Calculated properties

SrNi2Ge (P63/mmc), neutral Ni-on-Ge antisite, 32-atom cell / r²SCAN / mean outward relaxation of the nearest neighbours around the defect -0.019 Å / largest host-atom relaxation distance 0.043 Å